- HfZrO4 (hafnium zirconate) (Pc, #7), Al–W complex (Al_Zr–W_Hf), polar orthorhombic phase, Hf and Zr in alternate (001) planes, charge +2, spin 1/2, about C1 symmetry, nucleus: Zr with 7 O at 2.05 to 2.53 Å, 2.53 Å from the atom with the most spin: DD-PBE0 on HSE06 geometries (remark: the isotropic part lacks core polarization) axial ⁹¹Zr hyperfine coupling b (A∥ = a + 2b) -0.75 MHz
- monoclinic zirconium(IV) oxide (P21/c, #14), Al–Cl complex (Al_Zr–Cl_O), charge -1, spin 1/2, on the O site with 3 Zr at a mean 2.09 Å, about C1 symmetry, nucleus: Zr with 7 O at 2.05 to 2.31 Å, 5.65 Å from the atom with the most spin: PBEsol on HSE06 geometries (remark: hardly checked against measurements for such a metal; the orbital term is left out, and may be large; the isotropic part lacks core polarization) axial ⁹¹Zr hyperfine coupling b (A∥ = a + 2b) 0.58 MHz